Simulation summary

Cs2NaTiOF5 [I4mm]
functional: r2SCAN meta-GGA
electron effective mass: 30.00 m_0

FeIn2S4 [I-42m]
functional: r²SCAN+rVV10
electron effective mass: 0.43 m_0

V4O5F7 [P1]
functional: r²SCAN+U
electron effective mass: 1.90 m_0

PdSeS [P212121]
functional: r²SCAN+rVV10
electron effective mass: 0.46 m_0

K3Na3PbCl8 [R-3m]
functional: r²SCAN+rVV10
electron effective mass: 0.96 m_0

monoclinic RbTaO3 [C2/m]
functional: r2SCAN meta-GGA
electron effective mass: 5.00 m_0

FrRb5Zn2O5 [Cm]
functional: r2SCAN meta-GGA
electron effective mass: 0.38 m_0

TlHg3Cl7 [C2/m]
functional: r²SCAN+rVV10
electron effective mass: 0.72 m_0